First-principles data

When wolframite-type ScTaO₄ (space group P2/c) is calculated with r2SCAN, the shortest Sc–neighbor distance in the first coordination shell is 2.078 Å and the longest Sc–X distance (X = first-shell neighbor) is 2.177 Å. We ran r2SCAN on thortveitite-type Sc₂Si₂O₇ and found that its shortest Sc–neighbor distance in the first coordination shell is 2.093 Å and its longest Sc–X distance (X = first-shell neighbor) is 2.193 Å. When ordered Sc₀.₅Al₀.₅N (space group C2/m) is calculated with r2SCAN, the shortest Sc–neighbor distance in the first coordination shell is 2.135 Å and the longest Sc–X distance (X = first-shell neighbor) is 2.268 Å.